DFT results

monoclinic HfO2 in P21/c, interstitial Rh, in its lowest form at each charge
functional: HSE06
remark: not checked against measurements
change in formation energy at a hydrostatic volume change of -1.5% (charge +1, Fermi level at the valence band top): 187 meV
change in formation energy at a hydrostatic volume change of +1.5% (charge +1, Fermi level at the valence band top): -189 meV
change in formation energy at -2% biaxial strain in the (001) plane (charge +1, Fermi level at the valence band top): 457 meV
change in formation energy at +2% biaxial strain in the (001) plane (charge +1, Fermi level at the valence band top): -416 meV
change in formation energy at -1% strain under uniaxial stress along [100] (charge +1, Fermi level at the valence band top): 122 meV
change in formation energy at +1% strain under uniaxial stress along [100] (charge +1, Fermi level at the valence band top): -121 meV

zircon (ZrSiO₄), O monovacancy next to a F atom occupying an O lattice site, most favourable atomic arrangement for each defect charge
functional: HSE06
remark: not checked against measurements
change in formation energy at a hydrostatic volume change of -1.5% (charge +3, Fermi level at the valence band top): 108 meV
change in formation energy at a hydrostatic volume change of +1.5% (charge +3, Fermi level at the valence band top): -119 meV
change in formation energy at -2% biaxial strain in the (001) plane (charge +3, Fermi level at the valence band top): 165 meV
change in formation energy at +2% biaxial strain in the (001) plane (charge +3, Fermi level at the valence band top): -184 meV
change in formation energy at -1% strain under uniaxial stress along [100] in the most favourable orientation (charge +3, Fermi level at the valence band top): 2 meV
change in formation energy at +1% strain under uniaxial stress along [100] in the most favourable orientation (charge +3, Fermi level at the valence band top): -91 meV